Calculated properties

With RPBE on r2SCAN+rVV10 geometries, we obtain for the TiN/Al0.67Sc0.33N/TiN stack in short circuit ((0001)-oriented wurtzite film, Ti-terminated (111) electrodes) (8 cation planes thick, ordered alloy with zigzag chains of the rarer cation, rock-salt TiN strained to fit the film, single domain, with Si in place of all the outermost cations at its top interface, polarized toward the top interface) (remark: not checked against measurements; the electrode is strained by up to 5.6%) an out-of-plane electric field in the film (negative if it opposes the polarization) of 6.5 MV/cm.
With PBEsol on r2SCAN+rVV10 geometries, we obtain for a shorted capacitor of polar (Pca21) HfO2 (001) between Ti-ended TiN(111) electrodes (8 cation planes thick, rock-salt TiN strained to fit the film, abrupt single-domain model, polarization counted from cubic fluorite, with 1/2 F added for each outermost cation at its top interface, polarized away from the top interface) (remark: not checked against measurements) an out-of-plane electric field in the film (negative if it opposes the polarization) of -0.2 MV/cm.
Calculations on a slab of Pca2_1 Hf0.5Zr0.5O2(001) in contact on both sides with the Si face of short-circuited CoSi2(001) electrodes (8 cation planes thick, ordered alloy, fluorite-type CoSi2 strained to fit the film, abrupt single-domain model, polarization counted from cubic fluorite, with 1 O added for each outermost cation at its top interface, polarized toward the top interface) with PBEsol on r2SCAN+rVV10 geometries (remark: not checked against measurements; the electrode is strained by up to 5.1%; an electrode reconstructed) yield an out-of-plane electric field in the film (negative if it opposes the polarization) of -1.5 MV/cm.
Calculations on a shorted capacitor of polar (Pca21) HfO2 (001) between Mo(110) electrodes (8 cation planes thick, bcc Mo strained to fit the film, abrupt single-domain model, polarization counted from cubic fluorite, with 1/2 H added for each outermost cation at its top interface, polarized toward the top interface) with r2SCAN+rVV10 (remark: not checked against measurements) yield an out-of-plane electric field in the film (negative if it opposes the polarization) of 1.8 MV/cm.
Calculations on a shorted capacitor of polar (Pca21) Hf0.5Zr0.5O2 (001) between Mo(110) electrodes (8 cation planes thick, ordered alloy, bcc Mo strained to fit the film, abrupt single-domain model, polarization counted from cubic fluorite, with Mg in place of all the outermost cations and 1 O removed for each outermost cation at its top interface, polarized toward the top interface) with r2SCAN+rVV10 (remark: not checked against measurements; the film became distorted at an interface) yield an out-of-plane electric field in the film (negative if it opposes the polarization) of 3.6 MV/cm.
Calculations on a wurtzite-phase Al0.86B0.14N(0001) film with top and bottom WSi2(110) electrodes shorted together (8 cation planes thick, ordered alloy with zigzag chains of the rarer cation, tetragonal WSi2 strained to fit the film, single domain) with r2SCAN+rVV10 (remark: not checked against measurements; an interface reacted) yield an out-of-plane electric field in the film (negative if it opposes the polarization) of -3.0 MV/cm.
With TASK on r2SCAN+rVV10 geometries, we obtain for a wurtzite-phase Al0.67Sc0.33N (0001) layer between two grounded Ru (0001) contacts (10-cation-layer film, minority cations ordered in zigzag chains, hcp-Ru electrodes strained to the film lattice, monodomain model with sharp interfaces) (remark: not checked against measurements) an out-of-plane electric field in the film (negative if it opposes the polarization) of 1.5 MV/cm.
With RPBE on r2SCAN+rVV10 geometries, we obtain for a ferroelectric Pca2_1 HfO2(001) film sandwiched between Zr(0001) electrodes under short-circuit conditions (film thickness: 8 cation planes, electrodes: hcp Zr strained to the film, interfaces: abrupt, single domain, P reference: cubic fluorite) (remark: not checked against measurements; the electrode is strained by up to 7.1%; an electrode reconstructed) an out-of-plane electric field in the film (negative if it opposes the polarization) of 1.4 MV/cm.
With TASK on r2SCAN+rVV10 geometries, we obtain for an IrO2(100)(O-terminated)/Hf0.5Zr0.5O2(001)/IrO2(100)(O-terminated) supercell in short circuit, with Hf0.5Zr0.5O2 in the monoclinic P21/c phase (8 cation planes thick, ordered alloy, clamped to the polar phase's lattice, twofold axis a along the polar phase's long axis, rutile IrO2 strained to fit the film, abrupt single-domain model) (remark: not checked against measurements) an out-of-plane electric field in the film (magnitude) of 1.4 MV/cm.
With RPBE on r2SCAN+rVV10 geometries, we obtain for a polar orthorhombic Hf0.5Zr0.5O2(111) thin film (space group Pca2_1) with platinum (111) top and bottom electrodes shorted together (6 cation planes thick, ordered alloy, fcc Pt strained to fit the film, abrupt single-domain model, polarization counted from cubic fluorite, with 1/2 O added and 1/2 H added for each outermost cation at its top interface, polarized toward the top interface) (remark: not checked against measurements; an electrode reconstructed) an out-of-plane electric field in the film (negative if it opposes the polarization) of 1.6 MV/cm.
Calculations on a short-circuited TiN(111)/Hf0.5Zr0.5O2(001)/TiN(111) capacitor with a polar Pca2_1 film and Ti-terminated electrodes (8 cation planes thick, ordered alloy, rock-salt TiN strained to fit the film, abrupt single-domain model, polarization counted from cubic fluorite, with Y in place of all the outermost cations and 1/2 O removed for each outermost cation at its top interface, polarized away from the top interface) with LDA on r2SCAN+rVV10 geometries (remark: not checked against measurements; the film became distorted at an interface) yield an out-of-plane electric field in the film (negative if it opposes the polarization) of -7.5 MV/cm.
Calculations on a wurtzite Al0.86Sc0.14N(0001) capacitor with N-terminated WN(0001) electrodes under short-circuit boundary conditions (8-cation-plane alloy film, zigzag-chain minority-cation order, NiAs-type WN strained to match, abrupt contacts, single-domain state) with LDA on r2SCAN+rVV10 geometries (remark: not checked against measurements; an electrode reconstructed) yield an out-of-plane electric field in the film (negative if it opposes the polarization) of 1.6 MV/cm.